Computed values

Within HSE06 hybrid DFT, a random alloy of GdTi0.75Al0.25O3 (Pnma) is found to have a calculated band gap of 2.16 eV.
VS2 (P63mc) was studied in r²SCAN+rVV10, where its calculated band gap equals 0.07 eV.